PBEsol predicts that the (0001) surface of lonsdaleite (carbon) (6.2 Å layer with hydrogen surface passivation) has a calculated smallest valence-to-conduction band gap at the same k-point of 2.623 eV. As measured, bulk C (diamond, Fd-3m) has a smallest direct gap of 7.4 eV (300 K).
PBE predicts that a neutral Ta-on-Nb antisite in TaNbP2 (Imm2) (under -2% of biaxial strain in the (001) plane ({001} on the underlying tetragonal axes), 36-atom cell) has an average outward movement of the atoms coordinating the defect site of 0.001 Å and a displacement d_max of the most displaced host atom of 0.005 Å.